compound  space group  functional  remark  highest zone-center phonon [cm-1]
Ba4MgSe5  R-3m, No. 166  DFT-PBEsol  without LO-TO splitting  234